r2SCAN+U run on MnO (space group Pa-3) finished: maximum magnetic moment on an individual atom = 3.95 μB, spontaneous magnetization = 0.00 T, energy advantage of parallel spin alignment over the best alternative arrangement = -199 meV per magnetic atom; vs experiment: MnO (rock-salt, Fm-3m): ordered moment 4.7 μB (for Mn)
r2SCAN+rVV10 run on Br2Cl5Mn3 (space group P-1, #2) finished: density = 3.49 g/cm³, formation energy ΔE_cp relative to the most competing phases = 19 meV per atom, cohesive energy per atom = 3.41 eV/atom
r2SCAN+rVV10 run on HgN2O6 (space group P21/c, #14) finished: formation enthalpy = -0.35 eV/atom
r²SCAN run on Mg8Pt3Rh2Sn3 (space group Pm-3m, #221) finished: volume = 17.5 Å3/atom
r2SCAN+rVV10 run on I2Sr2Te (space group P-3m1, #164) finished: formation enthalpy = -1.97 eV/atom
r2SCANh run on CaH5La (space group P4/mmm, #123) finished: formation enthalpy = -0.70 eV/atom
evGW0 from r2SCAN run on Li2SiTeO6 (space group R3) finished: lowest direct quasiparticle bandgap at the evGW₀ level = 7.39 eV
r²SCAN run on CsK2LiSe4 (space group I4/mcm, #140) finished: volume = 35.7 Å3/atom
r2SCAN+rVV10 run on As2KNaO12Te2 (space group P312, #149) finished: bulk modulus = 75 GPa
r²SCAN run on BaCdSi (space group P-6m2, #187) finished: formation energy ΔE_cp relative to the most competing phases = 21 meV per atom, electronic DOS g(E_F) = 0.27 per eV per atom
r²SCAN run on hexagonal FeInO3 finished: magnetic moment per atom = 0.00 μ_B/atom
HSEsol run on Ag2BaTe2 (space group I4/mmm, #139) finished: theoretical smallest valence-to-conduction band separation at the same k-point = 1.28 eV, density = 7.16 g/cm³, formation energy ΔE_cp relative to the most competing phases = 32 meV per atom